Computed values

Q: What does DFT (r2SCAN) give for Ti$_2$Al$_3$ [P4/m]?
A: The Im ε$_{inter}$ at ħω = 0.5 eV is 63, the Im ε$_{inter}$ at ħω = 0.75 eV is 44, the Im ε$_{inter}$ at ħω = 1 eV is 33, the Im ε$_{inter}$ at ħω = 1.25 eV is 29, the Im ε$_{inter}$ at ħω = 1.5 eV is 26 and the Im ε$_{inter}$ at ħω = 2 eV is 19.

Task: estimate the DFT (r2SCAN) result for Sc$_5$GaGe$_2$ [I4/mcm].
Answer: Im ε$_{inter}$ at ħω = 3 eV 10 and Im ε$_{inter}$ at ħω = 5 eV 9.3

Task: estimate the DFT (r2SCAN) result for Sc$_4$Ni$_2$CuZn [R-3m].
Answer: Im ε$_{inter}$ at ħω = 0.5 eV 92, Im ε$_{inter}$ at ħω = 0.75 eV 23, Im ε$_{inter}$ at ħω = 1 eV 10, Im ε$_{inter}$ at ħω = 1.25 eV 5.3, Im ε$_{inter}$ at ħω = 1.5 eV 4.8 and Im ε$_{inter}$ at ħω = 2 eV 6.9

Task: estimate the DFT (r2SCAN) result for Ta$_2$WCr [P4/mmm].
Answer: Im ε$_{inter}$ at ħω = 3 eV 22 and Im ε$_{inter}$ at ħω = 5 eV 18